When a (110) film of CrRuIrGa (about 10 Å thick, with Mo for the outermost Cr) is calculated with r²SCAN, the density of states within about 0.2 eV of the Fermi energy is 0.423 states/eV per atom, the spin polarization near the Fermi level is 25.28 % and the maximum local spin moment is 2.479 Bohr magnetons.
When a neutral Cu interstitial in SnSi7 in P21/m (32-atom cell) is calculated with r²SCAN, the density of states within about 0.4 eV of the Fermi energy is 0.143 states/eV per atom.
When a neutral platinum monovacancy (next to 4 Ge) in PtNbGe in P2₁/m (36-atom supercell, referenced to the pure elements) is calculated with r2SCAN+SOC (remark: doubtful: it includes the strain energy of another functional's geometry), the formation energy E_f is 1.29 eV.
We ran r²SCAN on In substituting for Mo in A15 Mo3Si in Pm-3n (1 in 24) and found that its density of states within about 0.4 eV of the Fermi energy is 0.490 states/eV per atom.
When neutral magnesium on the platinum site in Al₂PdPt₂Zr₃Mg in Cm (27-atom supercell, referenced to the pure elements) is calculated with r²SCAN, the formation energy E_f is 3.18 eV.
We ran optB88-vdW on the (10-10) surface of CrRh5 in P-62m (16.0 Å film) and found that its density of states within about 0.2 eV of the Fermi energy is 1.410 states/eV per atom.
We ran HSE06 on the InZnPd₂(110) surface in Fm3̄m (d_slab = 8.9 Å) and found that its density of states within about 0.2 eV of the Fermi energy is 0.351 states/eV per atom.
When the (11-20) surface of RbLiGeF6 in P312 (10.4 Å film) is calculated with r2SCAN+D3(BJ), the electron affinity is 3.07 eV.
We ran PBEsol on Zn substituting for In in Au3InBi2 in C2/m (1 in 6) (remark: doubtful) and found that its density of states within about 0.4 eV of the Fermi energy is 0.331 states/eV per atom.
When a sheet of MoVS3Se is calculated with r2SCAN+SOC (remark: doubtful), the workfunction is 6.05 eV.
We ran r²SCAN on substitutional gallium on the zinc site (8-fold site) in Zn₄NiY in P6̄m2 (12.5% Ga doping) and found that its lattice parameter a is 5.148 angstrom, its unit-cell edge length c is 4.143 angstrom, its mean dopant-site bond length (CN = 8) is 2.567 angstrom and its ΔV_atom/V_atom is 0.369 %.
When the Cu₂Nb(101̄1) surface in P6/mmm (d_slab = 10.5 Å) is calculated with r²SCAN, the mean distance to the closest neighbouring atom is 2.474 angstrom, the z_max − z_min of the slab's atomic positions is 8.942 angstrom and the shortest nearest-neighbor distance is 2.458 angstrom.